{"compound": "hafnium oxide", "space_group": "Pca21", "system": "Ti_{Hf}-Si_{Hf}, charge +1, spin 1/2, about C1 symmetry, nucleus: Ti with 6 O at 1.84 to 2.24 Å, part of the defect, 5.13 Å from the atom with the most spin", "method": "HSE06 hybrid DFT", "remark": "transition-metal guests' couplings missed their lab check; a lower, rearranged state exists; the electron may be partly the host's own", "⁴⁷Ti isotropic hyperfine coupling constant [MHz]": 0.01, "⁴⁷Ti anisotropic hyperfine coupling b (A∥ = a + 2b) [MHz]": -0.04}
{"compound": "HfZrO4", "space_group": "Pc", "system": "La on Zr's site next to Ti on Hf's site, polar orthorhombic phase, Hf and Zr in alternate (001) planes, charge 0, spin 1/2, about C1 symmetry, nucleus: Ti with 7 O at 1.82 to 2.59 Å, part of the defect, 2.59 Å from the atom with the most spin", "method": "PBEsol on HSE06 geometries", "remark": "transition-metal guests' couplings missed their lab check; a lower, rearranged state exists", "⁴⁷Ti isotropic hyperfine coupling constant [MHz]": 0.86, "⁴⁷Ti anisotropic hyperfine coupling b (A∥ = a + 2b) [MHz]": 0.13}
{"compound": "tetragonal strontium titanate", "space_group": "I4/mcm", "system": "Os_{Ti}, charge +3, spin 1/2, about C1 symmetry, nucleus: Ti with 6 O at 1.86 to 2.11 Å, 4.0 Å from the atom with the most spin, mean of 2 alike", "method": "DD-PBE0 on HSE06 geometries", "remark": "hardly checked against measurements for such a metal; some of the distortion may be the host's own", "⁴⁷Ti isotropic hyperfine coupling constant [MHz]": 0.57, "⁴⁷Ti anisotropic hyperfine coupling b (A∥ = a + 2b) [MHz]": -0.03}
{"compound": "rutile (titanium dioxide)", "system": "Os_{Ti}, charge +3, spin 1/2, about D2h symmetry, nucleus: Ti with 6 O at 1.91 to 2.09 Å, 3.64 Å from the atom with the most spin, mean of 4 alike", "method": "DD-PBE0 on HSE06 geometries", "remark": "hardly checked against measurements for such a metal", "⁴⁷Ti isotropic hyperfine coupling constant [MHz]": -3.08, "⁴⁷Ti anisotropic hyperfine coupling b (A∥ = a + 2b) [MHz]": -0.42}